DFT results

Q: What does r2SCAN give for a Zn atom (bonded to 4 O; 2.81 Å from the defect) at an O vacancy holding one H (charge -1; as H on metal; the missing O was bonded to 2 In and 2 Zn; nearest metals Zn at 1.9 Å, In at 2.0 Å, In at 2.5 Å, Zn at 2.8 Å and In at 3.5 Å) in amorphous InGaZnO4 quenched at 270 K/ps (remark: not checked against measurements; a learned potential made the glass; metals trap two of the electrons, and in HSE06 such forms are almost never as stable as charge +1; includes a lasting rearrangement of the glass; without the cell's charged background, about 0.2 eV higher per unit of positive charge; with the core hole its sign may differ)?
A: The initial-state Zn 1s core-level binding energy shift relative to the Zn average in the defect-free film is -0.35 eV and the Zn 1s binding energy shift without final-state effects, relative to the same atom in the absence of the defect is 0.08 eV.

Q: What does transition-state theory on optB88-vdW//r²SCAN+rVV10 give for the reaction OH* + aniline → NHPh* + H2O on methyl-functionalized amorphous SiO2 (model of SiOCH) with 2.8 Si-CH3/nm² and 1.4 OH/nm² (1.45 nm² surface unit cell, gas-phase pressure of 10 Pa) (remark: r2SCAN+rVV10 missed its lab check on sticking probabilities; one patch of a glass that a learned potential made; the slab may have a lower form; with estimated vibrations)?
A: The Arrhenius activation energy of the surface reaction starting from the adsorbed state at 250 °C is 1.71 eV, the log10 of the surface reaction rate constant relative to the adsorbed state, k in s⁻¹, T = 250 °C is -4.6, the common logarithm of the rate coefficient for the reverse process (per second) at 250 °C is 3.0 and the log10 of the fraction of impinging molecules that react at 250 °C is -12.3.